DFT results

crystal, system, theory, remark, result
amorphous Si3N4 with 4.3 NH2 and 4.3 NH per nm², "reaction [C4H7O2]* + MoCl5 → Cl* + [C4H7O2]MoCl4 at a full inhibitor layer of butanoic acid (bound by nPrCOOH + NH2* → C4H7O2* + NH3; 4.3 per nm²), 1.16 nm² cell, gas at 10 Pa", transition-state theory on r²SCAN+rVV10, "not checked against measurements; a structure isn't fully relaxed; from a constrained structure, not a true saddle; its edge-sharing tetrahedra may be unusually reactive; its electronic state is in doubt; one patch of a glass that a learned potential made; other bonds change too; the slab has a lower form; with estimated vibrations", "log₁₀ of the Arrhenius prefactor for the surface reaction starting from the adsorbed state, in s⁻¹, at 400 °C 10.7; log10 of the rate constant from the adsorbed state in s⁻¹ at 400 °C -21.1"
amorphous HfO2 surface with an OH density of 6.7 nm⁻², "reaction O-[C3H9Si]* + MoO2Cl2 → O-MoOCl2(O[C3H9Si])* at a full inhibitor layer of (dimethylamino)trimethylsilane (bound by SiMe3(NMe2) + H* → SiC3H9* + C2H7N; 2.5 per nm²), 1.19 nm² supercell, gas pressure 10 Pa", transition-state theory on r²SCAN+rVV10, not checked against measurements; an unconfirmed saddle; one patch of a glass that a learned potential made; with estimated vibrations, "log₁₀ of the Arrhenius prefactor for the surface reaction starting from the adsorbed state, in s⁻¹, at 400 °C 13.2; log10 of the rate constant from the adsorbed state in s⁻¹ at 400 °C 1.9"
amorphous SiO2 surface with an OH density of 4.1 nm⁻², "reaction Ru(tmm)(CO)3 → Ru(tmm)(CO)2* + CO (Ru(tmm)(CO)3 = tricarbonyl(trimethylenemethane)ruthenium) at a full inhibitor layer of 2,2,6,6-tetramethyl-3,5-heptanedione (enol) (bound by Hthd + OH* → C11H19O2* + H2O; 1.4 per nm²), less one molecule per cell,, 1.45 nm² supercell, gas pressure 10 Pa", transition-state theory on r²SCAN+rVV10, "not checked against measurements; from a constrained structure, not a true saddle; one patch of a glass that a learned potential made; the constraint may raise the top; the slab has a lower form; with estimated vibrations", "log₁₀ of the Arrhenius prefactor for the surface reaction starting from the adsorbed state, in s⁻¹, at 250 °C 11.9; log10 of the rate constant from the adsorbed state in s⁻¹ at 250 °C -9.9"
pristine Mo(110), "reaction [C2H5O]* + Mo(NtBu)2(NMe2)2 → NMe2* + [C2H5O]Mo(NtBu)2(NMe2) (Mo(NtBu)2(NMe2)2 = bis(tert-butylimido)bis(dimethylamido)molybdenum) at a full inhibitor layer of ethanol (bound by EtOH → C2H5O* + ½ H2; 5.9 per nm²), less one molecule per cell,, 1.54 nm² supercell, gas pressure 10 Pa", transition-state theory on r²SCAN+rVV10, not checked against measurements; a lower path may exist; an unconfirmed saddle; the reference layer relaxed to a lower form; with estimated vibrations, "log₁₀ of the Arrhenius prefactor for the surface reaction starting from the adsorbed state, in s⁻¹, at 250 °C 9.5; log10 of the rate constant from the adsorbed state in s⁻¹ at 250 °C -15.3"
pristine W(110), "reaction HfCl4 → HfCl3* + Cl* at a full inhibitor layer of butyltrihydroxysilane (bound by Si(nBu)(OH)3 → SiC4H11O3* + ½ H2; 5.4 per nm²), 1.48 nm² supercell, gas pressure 10 Pa", transition-state theory on r²SCAN+rVV10, "not checked against measurements; from a constrained structure, not a true saddle; the inhibitors move aside, over an unknown barrier; the top may be a constrained point on the way into the layer; with estimated vibrations", "log₁₀ of the Arrhenius prefactor for the surface reaction starting from the adsorbed state, in s⁻¹, at 250 °C 11.3; log10 of the rate constant from the adsorbed state in s⁻¹ at 250 °C -20.9"
bare Ru(0001), "reaction [C3H8N]* + HfCl4 → Cl* + [C3H8N]HfCl3* at a full inhibitor layer of trimethylamine (bound by NMe3 → C3H8N* + ½ H2; 3.2 per nm²), 1.57 nm² cell, gas at 10 Pa", transition-state theory on r²SCAN+rVV10, "not checked against measurements; from a constrained structure, not a true saddle; the top may be a constrained point on the way into the layer; with estimated vibrations", "log₁₀ of the Arrhenius prefactor for the surface reaction starting from the adsorbed state, in s⁻¹, at 250 °C 13.0; log10 of the rate constant from the adsorbed state in s⁻¹ at 250 °C 10.6"